According to r2SCAN on r2SCAN+rVV10 geometries, a surface Hf atom (bonded to 4 O, and to 2 O of the adsorbate; 0.8 Å below the adsorbate-free surface's top heavy atom) beside intact adsorbed CoCp(CO)2 on clean monoclinic HfO<sub>2</sub>(001) slab (at a coverage of 0.95/nm²) (remark: the surface is metastable, as it has a lower form; a bond of the surface opens; less sure, as electrons probably drifted into a level that the hole pulls down) has a Bader charge on core-ionised Hf, counting the hole's positive charge of 2.73 e.